With PBEsol, we obtain for Co4Ga3Ge (space group P4/mmm) (at 10 GPa) a magnetic moment of 0.17 μB per atom.

Calculations on NiRu3Co2 (space group Amm2) (biaxially strained by +1.5% in the (100) plane) with PET-OMat-S (machine-learned potential) yield an energy relative to the unstrained cell of 7.341 meV/atom and a mean in-plane stress, positive in tension of 6.176 GPa.

Calculations on RbBaTeF (space group P4/nmm) with r2SCAN yield an electron effective mass of 0.60 electron masses.

With DD-r2SCANH, we obtain for lanthanum yttrium oxide (space group R-3) (at 6 GPa) a calculated smallest direct gap of 6.807 eV.

Calculations on Co6CuAg (space group Pmm2) (at 2.5 GPa) with CHGNet 0.3.0 (machine-learned potential) yield a volume of 11.8 Å³ per atom.

Calculations on Mg3Zn2Se2Te3 (space group Imm2) with DD-r2SCANH yield a calculated band gap of 3.12 eV.

Calculations on Ag2CoAl3 (space group P4/mmm) with LDA yield a density of states within about 0.2 eV of the Fermi level of 0.422 states/eV per atom, a spin polarisation near the Fermi level of -20.84 % and a largest spin moment on one atom of 0.318 μB.

With PBEsol+DMFT, we obtain for MgTi2C (space group R3m) a largest lasting moment of a d shell in the paramagnet of 0.105 μB, a largest instantaneous moment of a d shell of 1.593 μB and a mass enhancement of the quasiparticles of 1.118.

With r2SCAN, we obtain for Ru2PdNi3GeSi2 (space group Ama2) a density of 9.153 g/cm³, a mean distance to the nearest neighbour of 2.334 Å, a lattice constant a of 7.440 Å, a lattice constant b of 10.11 Å and a lattice constant c of 5.921 Å.

Calculations on Ta3Ir2PdGaAlIn (space group Pm) (uniaxially strained by -0.75% along [001]) with PBEsol yield a calculated band gap of 0.00 eV.

Calculations on carbon ditelluride (space group P4_2/mnm) (at 2 GPa) with LDA+SOC (remark: doubtful: the gap is so narrow that the bands may be inverted) yield a hole mass (harmonic mean over directions) of 0.732 m_e.

Calculations on UNI (space group P4/nmm) with LDA (remark: doubtful) yield a density of states within about 0.2 eV of the Fermi level of 1.922 states/eV per atom and a spin polarisation near the Fermi level of 99.82 %.

Calculations on bismuth telluride (space group C2/m) with r2SCAN yield a calculated smallest direct gap of 0.869 eV. In experiments on Bi2Te3 (R-3m), the smallest direct gap is 0.18 eV.

Calculations on CoAgCu3 (space group R3m) (biaxially strained by -2% in the (0001) plane) with vdW-DF-C09 yield a magnetic moment of 0.30 μB per atom.

Calculations on LiSeAsS (space group Cm) (+0.5% biaxial strain in the (100) plane) with r2SCAN (remark: doubtful) yield an electron effective mass of 0.12 electron masses.

With r2SCAN, we obtain for Ti4WMn5 (space group P4/mmm) (remark: doubtful) a transverse speed of sound in a polycrystal of 3.272 km/s and an elastic Debye temperature of 456.5 K.